Computed values

crystal & space group & theory & energy of the dominant peak in the electron energy-loss spectrum from time-dependent DFT [eV] \\
\hline
Ru$_{2}$Ir$_{7}$C & P$\bar{6}$m2, #187 & time-dependent r²SCAN & 33.7 \\
α-MoB$_{2}$ & - & time-dependent LDA & 26.3 \\
Li$_{2}$Se & P4$_{2}$/mnm, #136 & time-dependent LDA & 13.8 \\
BaMgS$_{4}$ & P4/nbm, #125 & time-dependent LDA & 22.4 \\
VBe$_{4}$C$_{3}$ & R$\bar{3}$m, #166 & time-dependent LDA & 23.9 \\
WRuB$_{2}$ & Amm2, #38 & time-dependent LDA & 27.9 \\
PtB & P-3m1 & time-dependent LDA & 29.5 \\
LiMo$_{2}$B$_{6}$ & P6/mmm, #191 & time-dependent r²SCAN & 24.4 \\
Cs3AlCl6 & Fm-3m & time-dependent LDA & 21.6 \\
LiBCl$_{4}$ & I$\bar{4}$, #82 & time-dependent LDA & 21.5 \\
LuOsB$_{4}$ & Cmmm, #65 & time-dependent LDA & 23.0 \\
cubic perovskite CsEuCl$_{3}$ & - & time-dependent LDA & 22.0 \\
HfTc4Ga & Cmmm & time-dependent LDA & 24.1 \\
ThUB$_{24}$ & P4/mmm, #123 & time-dependent LDA & 23.8 \\
Zr$_{2}$Re$_{6}$Pt & Immm, #71 & time-dependent LDA & 25.7 \\
MgTeO$_{4}$ & I4$_{1}$md, #109 & time-dependent r²SCAN & 24.6 \\